Computed values

When cubic ruthenium monoaluminide (space group Pm-3m, cubic) (exactly stoichiometric) is calculated with r2SCAN + transition-state theory with r2SCAN vibrations (remark: this method missed its lab check on diffusion in compounds; uses lower magnetic states in which it wasn't relaxed; a lower path may exist), the diffusion activation energy Q of Ru for net transport, not tracer diffusion, at 300 °C is 3.60 eV, the log₁₀(D / cm² s⁻¹) for net Ru transport at 100 °C (non-tracer) is -50.1, the log₁₀(D / cm² s⁻¹) for net Ru transport at 300 °C (non-tracer) is -33.1, the log₁₀(D / cm² s⁻¹) for net Ru transport at 400 °C (non-tracer) is -28.4, the diffusion prefactor D0 for net transport of ruthenium, not tracer is 0.03 cm²/s and the activation volume for net-transport (non-tracer) diffusion of Ru is 1.11 atomic volumes.
When cubic ruthenium monosilicide (space group Pm-3m, cubic) (exactly stoichiometric) is calculated with r2SCAN + transition-state theory with r2SCAN vibrations (remark: this method missed its lab check on diffusion in compounds; a lower path may exist), the diffusion activation energy Q of Ru for net transport, not tracer diffusion, at 300 °C is 3.82 eV, the log₁₀(D / cm² s⁻¹) for net Ru transport at 100 °C (non-tracer) is -50.6, the log₁₀(D / cm² s⁻¹) for net Ru transport at 300 °C (non-tracer) is -32.6, the log₁₀(D / cm² s⁻¹) for net Ru transport at 400 °C (non-tracer) is -27.6, the diffusion prefactor D0 for net transport of ruthenium, not tracer is 9 cm²/s and the activation volume for net-transport (non-tracer) diffusion of Ru is 1.31 atomic volumes.
When orthorhombic Ru2Si (space group Pnma, orthorhombic) (0.2 at.% Si-rich) is calculated with PBEsol + transition-state theory with r2SCAN vibrations (remark: the same calculation in r2SCAN missed its lab check on diffusion in compounds; a lower path may exist), the activation energy for net-transport (not tracer) diffusion of Ru along the b axis at 300 °C is 2.72 eV, the log₁₀(Db / cm² s⁻¹) for net Ru transport at 100 °C (non-tracer) is -39.3, the log₁₀(Db / cm² s⁻¹) for net Ru transport at 300 °C (non-tracer) is -27.2 and the log₁₀(Db / cm² s⁻¹) for net Ru transport at 400 °C (non-tracer) is -23.5.